First-principles data

compound & space group & case & theory & remark & result \\
\hline
GeSb₂Te₄ & R3̄m & - & DFT (LDA) & - & electronic density of states near the Fermi level (within about 0.4 eV) 0.476 states/eV per atom \\
AlScLa₂O₆ & R3̄ & - & DFT-PBEsol & - & total (electronic + ionic) dielectric constant 34.0 \\
SiGeC2 & P-4m2 & (100) surface, 4.7 Å film, hydrogen-capped & HSE06@PBE & - & calculated smallest direct gap 3.816 eV \\
PbSnSi₄C₅Ge & Pm & - & PET-MAD-S 1.6 (machine-learned potential) & - & enthalpy of formation 0.37 eV/atom \\
GeHf₅N₈ & Pm & neutral missing Hf atom (site 3 of 5), 28 atoms per supercell & HSE06@PBE & - & calculated gap between the highest occupied and lowest unoccupied levels 1.057 eV \\
Y3TlZnAs4 & P-43m & - & DFT-PBE & - & harmonic average of the effective mass of holes over crystal directions 0.779 m_0 \\
Sn₂CuAu & P3̄m1 & - & DFT-PBEsol & - & V/N 20.3 Å3/atom \\
Al₂GaB₃N₆ & P3m1 & Ge dopant on a B site (site 2 of 3), 1 out of 12 & DFT-PBEsol & doubtful & total spin magnetic moment of the cell 0.440 μB; maximum local spin moment 0.042 μB \\
CsSbP₂O₈ & P3̄ & neutral missing P atom, 36 atoms per supercell & PBEsol+D3 & - & total spin magnetic moment of the cell 1 μB; maximum local spin moment 0.582 μB \\
Y₂O₃ & R3̄c & - & DFT-PBEsol & - & cell length a 5.753 angstrom; lattice constant c 14.94 angstrom \\
Ca₂N & R3̄m & C dopant on a N site, with 25% carbon & MS2 & - & electronic density of states near the Fermi level (within about 0.4 eV) 0.386 states/eV per atom \\
Zn₂SSe & P3m1 & neutral missing Zn atom (site 4 of 6), pure-element reservoirs, 48-atom supercell & PET-OMat-S (machine-learned potential) & - & E_form 3.22 eV \\